Simulation summary

## hydroxylated monoclinic HfO2(-111), with 2.3 terminal OH and 2.3 bridging OH per nm², C atom (bonded to 3 H and N; one of 4 alike) of intact adsorbed Mo(NtBu)2(NMe2)2, coverage 0.57 per nm²
HSE06 ΔSCF on r2SCAN+rVV10 geometries results
remark: not checked against measurements
core-level C 1s binding-energy shift (relative to C bonded to 3 H and N in gaseous Mo(NtBu)2(NMe2)2): -0.87 eV

## hydroxylated α-cristobalite SiO2(101) (single silanols, 4.9 OH/nm²), C atom (in C6H18HfMgN3O; bonded to 3 H and N; one of 6 alike) of the adsorbed product of the step Mg-O-H* + Hf(NMe2)4 → Mg-O-Hf(NMe2)3* + HNMe2 (earlier: MgCp2 binds at O-H and loses Cp as CpH, then H2O replaces the grafted group's Cp with OH, releasing CpH), surface concentration Γ = 0.61 nm⁻²
PBEsol ΔSCF on r2SCAN+rVV10 geometries results
remark: not checked against measurements; the product may have lower forms
core-level C 1s binding-energy shift (relative to C bonded to 3 H and N in gaseous Hf(NMe2)4, a mean over 8 such atoms): 0.49 eV

## a-Al2O3 (7.2 OH/nm²), C atom (in C12H33N4Zr; bonded to 2 H, N and C; one of 4 alike) of reacted Zr(NEtMe)4 (turned into C12H33N4Zr (with H from the slab, on O)), surface concentration Γ = 0.45 nm⁻²
PBEsol ΔSCF on r2SCAN+rVV10 geometries results
remark: not checked against measurements; one small patch, and a learned potential made the glass; the surface is metastable, as it has a lower form; other products may be lower
core-level C 1s binding-energy shift (relative to C bonded to 2 H, N and C in gaseous Zr(NEtMe)4): -0.01 eV